Calculated properties

VFeMo$_{6}$B$_{8}$ (space group Cm); HISS; net moment 0.2 μB/atom
CaPuO$_{4}$ (space group R$\bar{3}$m), (11$\bar{2}$0) slab, 3.8-Å-thick slab; PBEsol; net moment 0.3 μB/atom